Calculated properties

Q: What does HISS give for an additional H2O unit in noncrystalline Ga2O3 (present as the molecule or as two hydroxyl species) (at a site beside a void where it rests at charge 0 as two hydroxyls, with O bonded to Ga at 1.92 Å, Ga at 1.94 Å, and O bonded to Ga at 1.88 Å, Ga at 1.95 Å, Fermi level at the conduction band minimum, against water vapour) (remark: a learned potential made the glass; not checked against measurements, and a related check on crystals missed; without dispersion; one site in one model)?
A: The E_form, charge state 0 is -0.52 eV.